Calculated properties

* bare NiSi(010), in the setting Pnma, whose b is the shortest axis, etch step CHF3(g) → CHF2 (on 1 Si) + F (on 1 Si) (CHF3 breaking its C-F bond), 1.13 nm² cell: RPBE//r2SCAN+rVV10 (remark: not checked against measurements; the surface is metastable, as it has a lower form) reactant adsorption energy before reaction (negative means binding) 0.16 eV, product energy with respect to the separated reactants -1.61 eV
* F-covered monoclinic HfO2(-111), 18.3 F atoms/nm², etch step *HfF4 + HCl(g) → *HfF4-Cl + H (on 1 O) (HCl splitting its H-Cl bond), at a site where one Hf atom starts bonded to O at 1.96, O at 1.98, O at 2.22, F at 2.01, F at 2.05, F at 2.14, F at 2.34 Å, 1.31 nm² cell: ωB97M-V//r2SCAN+rVV10 (remark: not checked against measurements; the surface is metastable, as it has a lower form) reactant adsorption energy before reaction (negative means binding) -0.36 eV, product energy with respect to the separated reactants 0.69 eV
* hydrogen-passivated germanium (110) surface, reaction SiH3(g) + H* → SiH4(g) (abstraction by a radical) at a surface Ge atom, 1.36 nm² cell: rev-vdW-DF2//r2SCAN+rVV10 (remark: not checked against measurements; the surface has already gained unpaired spins) reactant adsorption energy (negative if bound) -0.25 eV
* α-cristobalite SiO2(101) with single silanols (one OH per surface Si) at 4.9 per nm², reaction O-Hf(NEtMe)3* + glycol → O-Hf(NEtMe)2(OCH2CH2OH)* + HNEtMe (co-reactant's ligand exchange; following O-H* + Hf(NEtMe)4 → O-Hf(NEtMe)3* + HNEtMe; the grafted Hf is bonded to one O and one OH of the surface), 1.63 nm² cell: RPBE//r2SCAN+rVV10 (remark: not checked against measurements) reactant adsorption energy (negative if bound) 0.04 eV, E(separated products) − E(separated reactants) -0.95 eV, ΔE_rxn from the separated reactants to the separated products, at the most favourable site found -1.40 eV, reaction energy ΔE, separated reactants → adsorbed products (before desorption) -1.08 eV, product desorption energy 0.13 eV
* otherwise H-passivated Si(110) surface, reaction SiHCl3(g) → SiHCl2* + Cl* (dissociative adsorption) at two bonded surface atoms (bare Si and bare Si), 1.25 nm² cell: HSE06-D3(BJ)//r2SCAN+rVV10 (remark: not checked against measurements) reactant adsorption energy (negative if bound) -0.54 eV, E_rxn (product vs. separated reactants) -2.59 eV
* Cl-covered Si0.5Ge0.5(001)-2×1, coherently strained to Si (−2.0% in-plane strain), reaction GeH4(g) + Cl* → H* + GeH3Cl(g) (exchange with a surface group; the two bonds swap partners) at a surface Si atom, 2.36 nm² cell: RPBE//r2SCAN+rVV10 (remark: not checked against measurements; one random arrangement of the alloy) reactant adsorption energy (negative if bound) 0.12 eV, E(separated products) − E(separated reactants) 0.03 eV, reaction energy ΔE, separated reactants → adsorbed products (before desorption) 1.02 eV, product desorption energy -0.99 eV
* bare r-TiO2(110) (r = rutile), ligand transfer O* + SOCl2 → O-SOCl* + Cl*, which hands Cl to a top Ti atom (originally bonded to 5 O), 1.15 nm² cell: ωB97M-V//r2SCAN+rVV10 (remark: not checked against measurements; sensitive to the slab's thickness) reactant adsorption energy before reaction (negative means binding) -1.10 eV, product energy with respect to the separated reactants -2.32 eV
* adsorbate-free Si(001)-2×1 with one C atom on the nearest crystallographically similar top site not bonded to the site, reaction PH3(g) → PH2* + H* (dissociative adsorption) at the two atoms of one dimer (bare Si and bare Si), 2.36 nm² cell: RPBE//r2SCAN+rVV10 (remark: not checked against measurements) reactant adsorption energy (negative if bound) -0.71 eV, E_rxn (product vs. separated reactants) -1.80 eV